rev-vdW-DF2//r2SCAN+rVV10 predicts that a full inhibitor layer of butylamine (bound by BuNH2 + OH* → C4H10N* + H2O) on non-crystalline HfO$_2$ with 6.7 surface OH groups per square nanometer (4.2 molecules per nm² in a 1.19 nm² surface cell) (remark: r2SCAN+rVV10 missed its lab check on layers' densities and losses; one patch of a glass that a learned potential made; the full layer is unfavourable at 200 °C and 100 Pa) has an average reaction energy per molecule of 0.39 eV and an adsorption reaction energy of the weakest-bound molecule in the layer (negative = exothermic) of 0.41 eV.